DFT-r2SCAN run on tantalum(IV) oxide (TaO₂) (Pbca), (302) slab, Ta₀.₂₅O₀.₅ (out of TaO₂) termination above Ta₀.₇₅O₁.₅ (out of TaO₂) and TaO₂ finished: isotropic surface stress f (tensile positive) = -0.8 N/m